Simulation summary

When the (110) facet of Au3 In1 Sb2 in I4/mmm (film 8.4 angstroms in thickness) is calculated with hybrid DFT (HSE06) (remark: doubtful: it includes the strain energy of another functional's geometry), the surface energy is 0.34 J/m2.